Computed values

NiBa3 [Cmcm] was studied in r2SCAN+rVV10, where its states at Fermi level equals 0.75 per eV per atom and its unenhanced Sommerfeld coefficient equals 7.08 mJ/(mol K²).
Within r2SCAN, In2Ir2CoFeHf2 [P-4m2] is found to have a states at Fermi level of 0.30 per eV per atom, an unenhanced Sommerfeld coefficient of 5.68 mJ/(mol K²) and a formation energy with spin-orbit coupling of -0.500 eV/atom.
In3RuY4 [P4/mmm] was studied in r2SCAN, where its states at Fermi level equals 0.43 per eV per atom and its unenhanced Sommerfeld coefficient equals 8.08 mJ/(mol K²).
Within r2SCAN, AgRh2Sr4 [Cm] is found to have a states at Fermi level of 0.53 per eV per atom and an unenhanced Sommerfeld coefficient of 8.75 mJ/(mol K²).
Ba8RhPd2 [C2/m] was studied in r2SCAN+rVV10, where its states at Fermi level equals 0.55 per eV per atom and its unenhanced Sommerfeld coefficient equals 14.3 mJ/(mol K²).
Zn3Sr4 [R-3m] was studied in r2SCAN, where its states at Fermi level equals 0.62 per eV per atom and its unenhanced Sommerfeld coefficient equals 10.29 mJ/(mol K²).
Os2EuP2 [I4/mmm] was studied in PBEsol, where its states at Fermi level (carriers by spin, majority) equals 0.35 per eV per atom and its transport electron phonon coupling (carriers by spin, majority) equals 0.14.
Within r2SCAN, GaCoFeZr [F-43m] is found to have a states at Fermi level of 0.43 per eV per atom and an unenhanced Sommerfeld coefficient of 4.00 mJ/(mol K²).
Ba4Se3 [R-3m] was studied in r2SCAN+rVV10, where its states at Fermi level equals 0.26 per eV per atom and its unenhanced Sommerfeld coefficient equals 4.34 mJ/(mol K²).
Within r2SCAN, Zn2EuPN4 [I-42m] is found to have a states at Fermi level of 0.48 per eV per atom and an unenhanced Sommerfeld coefficient of 8.96 mJ/(mol K²).
Within r2SCAN+rVV10, CrCeK2Se4 [P2/m] is found to have a states at Fermi level of 0.54 per eV per atom and an unenhanced Sommerfeld coefficient of 10.24 mJ/(mol K²).
Within r2SCAN, AgMgBa3 [Cmcm] is found to have a states at Fermi level of 0.85 per eV per atom and an unenhanced Sommerfeld coefficient of 10.00 mJ/(mol K²).
ZnCuY4 [P4/mmm] was studied in r2SCAN, where its states at Fermi level equals 0.84 per eV per atom and its unenhanced Sommerfeld coefficient equals 11.88 mJ/(mol K²).
Within r2SCAN, Au2CaSr3 [C2/m] is found to have a states at Fermi level of 0.69 per eV per atom and an unenhanced Sommerfeld coefficient of 9.84 mJ/(mol K²).
SrBa3S [Pm-3m] was studied in r2SCAN+rVV10, where its states at Fermi level equals 1.15 per eV per atom and its unenhanced Sommerfeld coefficient equals 13.55 mJ/(mol K²).
Within r2SCAN, Heusler SnNi2Yb is found to have a states at Fermi level of 1.80 per eV per atom and an unenhanced Sommerfeld coefficient of 17.00 mJ/(mol K²).